{"compound": "the aqueous cleavage of the Si-C bond of SiH-CH2 at a corner of the cage Si4(CH2)6, whose other corners bear H (a cluster model of SiC) by acid hydrolysis with H3O⁺", "system": "3 further explicit waters, etchant at 1 mol/L, dissociative path", "method": "ωB97M-V/SMD//B3LYP-D4", "remark": "this method missed its lab check; no saddle was found, so a constrained structure stands in for it; in ωB97M-V/SMD it lies below a neighboring minimum, so is no barrier from that side; probably too high, as the hydronium must stay beside the bond", "Gibbs free energy of TS3 (Si–O bond formation with H transfer) relative to the separated reactants at 25 °C [kJ/mol]": 168.1}
{"compound": "the aqueous cleavage of the Si-As bond of SiH2(OH)-AsH2 (a cluster model of arsenic-doped silicon) by acid hydrolysis with H3O⁺", "system": "3 further explicit waters, etchant at 1 mol/L, associative path", "method": "DLPNO-CCSD(T)/CBS//B3LYP-D4 plus ωB97M-V/SMD solvation", "remark": "this method missed its lab check; the vibrations don't confirm a saddle; probably too high, as the hydronium must stay beside the bond", "relative Gibbs energy of TS3 (Si-As scission and H transfer, 25 °C, separated reactants = 0) [kJ/mol]": 49.3}
{"compound": "Si nitride Si-N bond cleavage by H₂F₃⁻ (Si(NHSiH₃)₂(NH₂)-NHSiH₃ cluster, aqueous phase)", "system": "microsolvated by 3 extra waters, 1 mol/L etchant, associative route", "method": "PBE0-D3(BJ)/SMD//B3LYP-D4", "remark": "this method missed its lab check", "free energy of the third transition state (Si-N bond breaking) with respect to the isolated reactants at 25 °C [kJ/mol]": 4.2, "G(product complex) − G(separated reactants) at 25 °C [kJ/mol]": -66.4}
{"compound": "the aqueous cleavage of the Sn-O bond of Sn(OH)3-OSi(OH)3 (a cluster model of a silicate of Sn) by HF with H3O⁺", "system": "3 further explicit waters, etchant at 1 mol/L, its parts already together, a path on which the metal first binds the new group", "method": "ωB97M-V/SMD//B3LYP-D4", "remark": "this method missed its lab check; includes the metal's uptake of water; the metal may hold too few waters; forms with a further bridge, which can be much lower, were left out", "free energy of the third transition state (Sn-O bond breaking) with respect to the isolated reactants at 25 °C [kJ/mol]": -34.8}
{"compound": "the aqueous cleavage of the Si-O bond of Si(C(CH3)3)(OH)2-OSiH3 (a cluster model of a low-k film or a silane's monolayer) by HF with H3O⁺", "system": "3 further explicit waters, etchant at 1 mol/L, its parts already together, associative path", "method": "r²SCAN-D4/SMD//B3LYP-D4", "remark": "this method missed its lab check; in ωB97M-V/SMD it lies below a neighboring minimum, so is no barrier from that side", "free energy of the third activated complex (H transfer) relative to the sum of the individual reactant free energies at 25 °C [kJ/mol]": 55.8, "relative Gibbs energy of TS4 (Si-O bond breaking, 25 °C, separated reactants set to zero) [kJ/mol]": 55.2}
{"compound": "aqueous-phase scission of the yttrium–oxygen bond in YF₂(H₂O)-OY(OH)₂(H₂O) (a molecular model for Y₂O₃) by the F⁻ ion", "system": "3 additional explicit H₂O, etchant at 1 mol L⁻¹, path starting with binding of the new group at the metal center", "method": "ωB97M-V/C-PCM//B3LYP-D4", "remark": "this method missed its lab check; in ωB97M-V/SMD it lies below a neighboring minimum, so is no barrier from that side; includes the metal's uptake of water; the metal may hold too few waters; forms with a further bridge, which can be much lower, were left out", "free energy of the third transition state (Y-O bond breaking) with respect to the isolated reactants at 25 °C [kJ/mol]": -124.7}
{"compound": "H₃O⁺-assisted aqueous-phase cleavage of the Si-O bond at Si(OH)₂-O in the ring Si(OH)₂O(SiH₂O)₄ by H₃PO₄, standing for SiO₂", "system": "3 additional explicit water molecules, 1 M preassociated etchant, associative pathway", "method": "PBE0-D3(BJ)/SMD//B3LYP-D4", "remark": "this method missed its lab check; in ωB97M-V/SMD it lies below a neighboring minimum, so is no barrier from that side; the vibrations don't confirm a saddle", "free energy of the third transition state (Si-O bond breaking) with respect to the isolated reactants at 25 °C [kJ/mol]": 61.8}
{"compound": "the aqueous cleavage of the Si-N bond of Si(NHSiH3)3-NH2 (a cluster model of silicon nitride) by HO2⁻ (keeping its O-O bond)", "system": "3 further explicit waters, etchant at 1 mol/L, associative path", "method": "ωB97M-V/C-PCM//B3LYP-D4", "remark": "this method missed its lab check; in ωB97M-V/SMD it lies below a neighboring minimum, so is no barrier from that side", "free energy of the third transition state (Si-N bond breaking) with respect to the isolated reactants at 25 °C [kJ/mol]": 12.0}
{"compound": "Si–N bond cleavage in the silicon nitride cluster model Si(NHSiH₃)(NH₂)₂-NH₂ by HF with HCl in aqueous solution", "system": "3 additional explicit water molecules, 1 M preassociated etchant, associative pathway", "method": "LC-ωPBE-D3(BJ)/SMD//B3LYP-D4", "remark": "this method missed its lab check", "ΔG(TS3, 2 H transfers) vs. separated reactants at 25 °C [kJ/mol]": -85.5, "relative Gibbs energy of intermediate 5 (adduct, 25 °C, separated reactants = 0) [kJ/mol]": -97.2, "Gibbs energy of the Si–F bond-forming transition state TS4 referenced to infinitely separated reactants at 25 °C [kJ/mol]": -77.2, "G(Int6, adduct) − G(separated reactants) at 25 °C [kJ/mol]": -158.3, "Gibbs free energy of the fifth transition state (Si–N bond cleavage) relative to the separated reactants at 25 °C [kJ/mol]": -122.1, "G(product complex) − G(separated reactants) at 25 °C [kJ/mol]": -152.2}
{"compound": "the aqueous cleavage of the Ge-O bond of GeF3-OSi(OH)3 (a cluster model of a silicate of Ge) by HF", "system": "3 further explicit waters, etchant at 1 mol/L, associative path", "method": "PBE0-D3(BJ)/SMD//B3LYP-D4", "remark": "this method missed its lab check; in ωB97M-V/SMD it lies below a neighboring minimum, so is no barrier from that side", "free energy of the third activated complex (H transfer) relative to the sum of the individual reactant free energies at 25 °C [kJ/mol]": -43.8}
{"compound": "the aqueous oxidation of the In-As bond of In(OH)2(H2O)-AsH2 (a cluster model of InAs) by H2O2 with H3O⁺", "system": "3 further explicit waters, etchant at 1 mol/L, its parts already together, multistep oxidation", "method": "PBE0-D3(BJ)/SMD//B3LYP-D4", "remark": "this method missed its lab check; the vibrations don't confirm a saddle; includes the metal's uptake of water; the metal may hold too few waters", "free energy of the third transition state (In-As bond breaking) with respect to the isolated reactants at 25 °C [kJ/mol]": -292.4}
{"compound": "aqueous OH⁻ cleavage of the Si-As bond of the SiF₃-AsH₂ cluster, a model of arsenic-doped silicon", "system": "microsolvated by 3 extra waters, 1 mol/L etchant, associative route", "method": "LC-ωPBE-D3(BJ)/SMD//B3LYP-D4", "remark": "this method missed its lab check; in ωB97M-V/SMD it lies below a neighboring minimum, so is no barrier from that side", "free energy of the third activated complex (H transfer) relative to the sum of the individual reactant free energies at 25 °C [kJ/mol]": -21.5, "G_rel of the 4th TS (H transfer, 25 °C, zero at separated reactants) [kJ/mol]": -14.9}
{"compound": "aqueous cleavage of the Hf-O bond in Hf(OH)₃-OZr(OH)₃ (cluster model of doped or mixed HfO₂) by H₂O₂ with its O-O bond intact", "system": "3 additional explicit H₂O, etchant at 1 mol L⁻¹, path starting with binding of the new group at the metal center", "method": "LC-ωPBE-D3(BJ)/SMD//B3LYP-D4", "remark": "this method missed its lab check; in ωB97M-V/SMD it lies below a neighboring minimum, so is no barrier from that side; includes the metal's uptake of water; the metal may hold too few waters; forms with a further bridge, which can be much lower, were left out", "free energy of the third activated complex (H transfer) relative to the sum of the individual reactant free energies at 25 °C [kJ/mol]": -109.1}
{"compound": "attack of aqueous F⁻, accompanied by NH₄⁺, on SiGe (modeled by the GeH₃-SiH₃ cluster) with rupture of the Ge–Si bond", "system": "reactants plus 3 explicit H2O, preformed etchant complex conc. 1 M, direct non-adduct route", "method": "LC-ωPBE-D3(BJ)/SMD//B3LYP-D4", "remark": "this method missed its lab check; in ωB97M-V/SMD it lies below a neighboring minimum, so is no barrier from that side", "free energy of the third activated complex (H transfer) relative to the sum of the individual reactant free energies at 25 °C [kJ/mol]": 169.0}
{"compound": "aqueous-phase oxidation of Ga(OH)₂(H₂O)-PH₂ (a model cluster for GaP) with H₂O₂ at the Ga-P bond", "system": "microsolvated by 2 additional H2O, c(etchant) = 1 mol/L, oxidation in multiple steps", "method": "ωB97M-V/SMD//B3LYP-D4", "remark": "this method missed its lab check; probably too high, as this functional overestimates saddles with a long O-O bond; includes the metal's uptake of water; the metal may hold too few waters", "Gibbs energy of the third transition state relative to the separated reactants (P-O forming, Ga-P breaking, O-O breaking and H transfer, 25 °C) [kJ/mol]": 91.6}
{"compound": "reaction of H₃PO₄ with SiF-O in water that breaks its Si-O bond at a corner of the prism Si₆O₉, on the edge between the two triangles, with H at the other corners (cluster model of SiO₂)", "system": "microsolvated by 3 extra waters, 1 mol/L etchant, associative route", "method": "LC-ωPBE-D3(BJ)/SMD//B3LYP-D4", "remark": "this method missed its lab check; in ωB97M-V/SMD it lies below a neighboring minimum, so is no barrier from that side", "free energy of the third activated complex (H transfer) relative to the sum of the individual reactant free energies at 25 °C [kJ/mol]": 56.4}
{"compound": "water attack on the SiN_x model cluster Si(NHSiH₃)(NH₂)₂-NHSiH₃ in the aqueous phase with rupture of the Si–N bond", "system": "microsolvated by 3 additional waters, in pure water, associative channel", "method": "LC-ωPBE-D3(BJ)/SMD//B3LYP-D4", "remark": "this method missed its lab check; in ωB97M-V/SMD it lies below a neighboring minimum, so is no barrier from that side", "free energy of the third activated complex (H transfer) relative to the sum of the individual reactant free energies at 25 °C [kJ/mol]": 31.3}
{"compound": "hydrolysis of Si-O in SiF₃-OH by water with H₃PO₄ assisting, in aqueous solution", "system": "microsolvated by 3 extra waters, 1 mol/L etchant, associative route", "method": "ωB97M-V/SMD//B3LYP-D4", "remark": "this method missed its lab check; in ωB97M-V/SMD it lies below a neighboring minimum, so is no barrier from that side; a structure keeps a stray imaginary mode", "free energy of the third activated complex (H transfer) relative to the sum of the individual reactant free energies at 25 °C [kJ/mol]": 15.4}
{"compound": "aqueous Si–H hydrolysis on silicon with NH₃ as promoter (cluster model: Si(SiH₃)₂(OH)-H)", "system": "microsolvated by 3 extra waters, 1 mol/L etchant, associative route", "method": "PBE0-D3(BJ)/SMD//B3LYP-D4", "remark": "this method missed its lab check; in ωB97M-V/SMD it lies below a neighboring minimum, so is no barrier from that side", "free energy of the third activated complex (H transfer) relative to the sum of the individual reactant free energies at 25 °C [kJ/mol]": 50.3}
{"compound": "Si nitride Si-N bond cleavage by OH⁻ (Si(NH₂)₂F-NHSiH₃ cluster, aqueous phase)", "system": "microsolvated by 6 extra waters, 1 mol/L etchant, associative route", "method": "LC-ωPBE-D3(BJ)/SMD//B3LYP-D4", "remark": "this method missed its lab check; in ωB97M-V/SMD it lies below a neighboring minimum, so is no barrier from that side", "relative Gibbs energy of TS3 (Si-N scission and H transfer, 25 °C, separated reactants = 0) [kJ/mol]": 5.7}
{"compound": "Ga–As bond cleavage in Ga(OH)₂(H₂O)-AsH₂ (a cluster model of GaAs) by HCl in aqueous solution", "system": "via initial addition of the incoming ligand to the metal, 1 M etchant as a preformed complex, 3 added explicit waters", "method": "LC-ωPBE-D3(BJ)/SMD//B3LYP-D4", "remark": "this method missed its lab check; in ωB97M-V/SMD it lies below a neighboring minimum, so is no barrier from that side; includes the metal's uptake of water; the metal may hold too few waters", "free energy of the third transition state (Ga-As bond breaking) with respect to the isolated reactants at 25 °C [kJ/mol]": -23.4}
{"compound": "HF₂⁻-mediated V–O bond scission in the V₂O₅ model cluster VO(OH)₂-OVO(OH)₂ in water", "system": "3 additional explicit H₂O, etchant at 1 mol L⁻¹, path starting with binding of the new group at the metal center", "method": "ωB97M-V/SMD//B3LYP-D4", "remark": "this method missed its lab check; in ωB97M-V/SMD it lies below a neighboring minimum, so is no barrier from that side; includes the metal's uptake of water; the metal may hold too few waters; forms with a further bridge, which can be much lower, were left out", "free energy of the third activated complex (H transfer) relative to the sum of the individual reactant free energies at 25 °C [kJ/mol]": 2.6}
{"compound": "H₃PO₄-promoted aqueous-phase hydrolysis of the Si-O linkage in the Si(OSiH₃)F₂-OSiH₃ cluster representing SiO₂", "system": "microsolvated by 3 extra waters, 1 mol/L etchant, associative route", "method": "PBE0-D3(BJ)/SMD//B3LYP-D4", "remark": "this method missed its lab check", "free energy of the third activated complex (H transfer) relative to the sum of the individual reactant free energies at 25 °C [kJ/mol]": 42.8, "Gibbs free energy of the third intermediate (adduct) relative to the separated reactants at 25 °C [kJ/mol]": 44.1}
{"compound": "HCl-induced Ge–O bond scission in GeF₃-OSi(OH)₃ (a cluster representing germanium silicate) in water", "system": "3 additional explicit water molecules, 1 M preassociated etchant, associative pathway", "method": "LC-ωPBE-D3(BJ)/SMD//B3LYP-D4", "remark": "this method missed its lab check; in ωB97M-V/SMD it lies below a neighboring minimum, so is no barrier from that side", "free energy of the third activated complex (H transfer) relative to the sum of the individual reactant free energies at 25 °C [kJ/mol]": -31.1, "G_rel of the 4th TS (H transfer, 25 °C, zero at separated reactants) [kJ/mol]": -20.2}
{"compound": "OH⁻-mediated Si–O bond scission in the SiO₂ model cluster SiF₃-OSiH₃ in water", "system": "microsolvated by 6 extra waters, 1 mol/L etchant, associative route", "method": "LC-ωPBE-D3(BJ)/SMD//B3LYP-D4", "remark": "this method missed its lab check; in ωB97M-V/SMD it lies below a neighboring minimum, so is no barrier from that side", "ΔG(TS3, 2 H transfers) vs. separated reactants at 25 °C [kJ/mol]": -33.2, "G_rel of the 4th TS (H transfer, 25 °C, zero at separated reactants) [kJ/mol]": -36.7}
{"compound": "aqueous cleavage of the Si-O bond of Si(OH)3-OAs(OH)2 (a cluster model of arsenic-doped oxide) by HF2⁻ with NH4⁺", "system": "3 additional explicit water molecules, 1 M preassociated etchant, associative pathway", "method": "ωB97M-V/C-PCM//B3LYP-D4", "remark": "this method missed its lab check; in ωB97M-V/SMD it lies below a neighboring minimum, so is no barrier from that side", "free energy of the third transition state (Si-O bond breaking) with respect to the isolated reactants at 25 °C [kJ/mol]": 35.5}
{"compound": "the aqueous cleavage of the In-As bond of In(OH)2(H2O)-AsH2 (a cluster model of InAs) by HF", "system": "no further explicit waters, etchant at 1 mol/L, a path on which the metal first binds the new group", "method": "ωB97M-V/SMD//B3LYP-D4", "remark": "this method missed its lab check; in ωB97M-V/SMD it lies below a neighboring minimum, so is no barrier from that side; includes the metal's uptake of water; the metal may hold too few waters", "free energy of the third transition state (In-As bond breaking) with respect to the isolated reactants at 25 °C [kJ/mol]": 20.4}
{"compound": "cleavage of the Si–Si bond in the Si cluster model Si(OH)₃-Si(SiH₃)₃ by HF in water", "system": "microsolvated by 3 extra waters, 1 mol/L etchant, associative route", "method": "LC-ωPBE-D3(BJ)/SMD//B3LYP-D4", "remark": "this method missed its lab check; in ωB97M-V/SMD it lies below a neighboring minimum, so is no barrier from that side", "free energy of the third activated complex (H transfer) relative to the sum of the individual reactant free energies at 25 °C [kJ/mol]": 44.5}
{"compound": "Si–O bond cleavage in SiF₃-OSi(OH)₃ (a cluster model of SiO₂) by H₃PO₄ in aqueous solution", "system": "microsolvated with 1 extra H2O, 1 mol·L⁻¹ etchant, associative (via adduct)", "method": "LC-ωPBE-D3(BJ)/SMD//B3LYP-D4", "remark": "this method missed its lab check; in ωB97M-V/SMD it lies below a neighboring minimum, so is no barrier from that side", "free energy of the third activated complex (H transfer) relative to the sum of the individual reactant free energies at 25 °C [kJ/mol]": 23.6}
{"compound": "the aqueous cleavage of the Si-N bond of Si(NH2)2(OH)-NHSiH3 (a cluster model of silicon nitride) by HF2⁻", "system": "no further explicit waters, etchant at 1 mol/L, associative path", "method": "DLPNO-CCSD(T)/CBS//B3LYP-D4 plus ωB97M-V/SMD solvation", "remark": "this method missed its lab check; in ωB97M-V/SMD it lies below a neighboring minimum, so is no barrier from that side; with so few waters the separated reactants lie too high, so the etchant seems too reactive", "free energy of the third transition state (Si-N bond breaking) with respect to the isolated reactants at 25 °C [kJ/mol]": 15.9}
{"compound": "Si–O bond cleavage in SiF₃-OSiH₃ (a cluster model of SiO₂) by HF in aqueous solution", "system": "microsolvated with 1 extra H2O, 1 mol·L⁻¹ etchant, associative (via adduct)", "method": "ωB97M-V/SMD//B3LYP-D4", "remark": "this method missed its lab check; no saddle was found, so a constrained structure stands in for it", "free energy of the third transition state (Si-O bond breaking) with respect to the isolated reactants at 25 °C [kJ/mol]": 35.5}
{"compound": "HF₂⁻-induced Si–Si cleavage of Si(SiH₃)F₂-SiH₃ in water (cluster model for Si)", "system": "microsolvated by 6 extra waters, 1 mol/L etchant, associative route", "method": "r²SCAN-D4/SMD//B3LYP-D4", "remark": "this method missed its lab check; no saddle was found, so a constrained structure stands in for it", "free energy of the third TS referenced to infinitely separated reactants (Si–Si breaks) at 25 °C [kJ/mol]": 47.2}